DFT results

rhombohedral SnSb2Te4 (R-3m), n-type conduction; r2SCAN + spin-orbit coupling (remark: The undoped crystal's own electrons and holes change the coefficient by 10 μV/K or more up to 10¹⁸ per cm³ at 300 K, up to 10¹⁹ at 600 K and up to 10²⁰ at 900 K, and the second set's often at heavier doping and lower temperature too. Those values, of which some even have their sign reversed, hang on the gap, and on giving electrons and holes the same relaxation time. r2SCAN usually makes a gap too narrow. HSE06 gives these bands a gap of 0.12 eV); Seebeck coefficient S at T = 900 K and doping concentration 1e+18 cm⁻³ 74 uV/K; Seebeck coefficient S at T = 900 K and doping concentration 1e+19 cm⁻³ 27 uV/K; Seebeck coefficient S at T = 900 K and doping concentration 1e+20 cm⁻³ -179 uV/K; Seebeck coefficient S at T = 900 K and doping concentration 1e+21 cm⁻³ -142 uV/K
tetragonal ordered CdSn0.5Si0.5As2 (I-42m), valence-band holes; HSE06 + spin-orbit coupling; Seebeck coefficient S at T = 900 K and doping concentration 1e+18 cm⁻³ -86 uV/K; Seebeck coefficient S at T = 900 K and doping concentration 1e+19 cm⁻³ 39 uV/K; Seebeck coefficient S at T = 900 K and doping concentration 1e+20 cm⁻³ 260 uV/K; Seebeck coefficient S at T = 900 K and doping concentration 1e+21 cm⁻³ 126 uV/K
LaSb5O12 (R-3m), holes; HSE06 + spin-orbit coupling; Seebeck coefficient S at T = 900 K and doping concentration 1e+18 cm⁻³ 813 uV/K; Seebeck coefficient S at T = 900 K and doping concentration 1e+19 cm⁻³ 614 uV/K; Seebeck coefficient S at T = 900 K and doping concentration 1e+20 cm⁻³ 416 uV/K; Seebeck coefficient S at T = 900 K and doping concentration 1e+21 cm⁻³ 219 uV/K
tetragonal Cu2S (copper(I) sulfide) (P43212), n-type conduction; HSE06 + spin-orbit coupling; Seebeck coefficient S at T = 900 K and doping concentration 1e+19 cm⁻³ -341 uV/K; Seebeck coefficient S at T = 900 K and doping concentration 1e+21 cm⁻³ -103 uV/K